{"formula": "WO3 in the amorphous state", "case": "reaction W-O + NH3 → W-NH2 + H-O of one molecule with one W-O bond, unreacted molecule beside one W–O bond (1.94 Å, chosen for a low saddle-point energy), W under attack 5-fold coordinated by O, leaving O 2-fold by W at 105° to the bond", "xc": "r²SCAN+rVV10", "remark": "a learned potential made the glass; other bonds change too; its cells are open ones, with large voids", "separation between the W under attack and the departing O [angstrom]": 1.99, "distance from the molecule-derived N to the attacked W site [angstrom]": 2.24, "r(N_mol···H_transferred) [angstrom]": 1.03, "distance between the leaving O and the transferred H [angstrom]": 2.66}